Compound, Case, Theory, Remark, Total spin population on the Au atoms [electrons], Total spin population on the Li atoms [electrons], Total spin population on the Si atoms [electrons]
c-silicon, "Li in an interstitial position adjacent to Au at a substitutional site (Li_i–Au_Si), charge +1, spin 3/2, about C3v symmetry", DD-PBE0 on HSE06 geometries, the ground state is unsure, 0.42, 0.07, 2.51